First-principles data

| Crystal | Space group | Method | Result |
|---|---|---|---|
| Fr2Pa2S5 | Cmce | r2SCAN+rVV10 | volume per atom 28.0 Å3/atom |
| La5Ga | #12 | r2SCAN | magnetization M 0.05 μB per atom |
| LiRh(CO3)2 | #148 | r2SCAN | average partial charge on lithium by Bader partitioning 0.92 e; average partial charge on rhodium by Bader partitioning 1.49 e; average partial charge on carbon by Bader partitioning 2.37 e; average partial charge on oxygen by Bader partitioning -1.19 e |
| C6H6N4Ni | #60 | r2SCAN+rVV10 | n(H 1s) per atom summed over filled states 0.7; centre of gravity of the occupied H 1s states with respect to the top of the valence band -7.18 eV |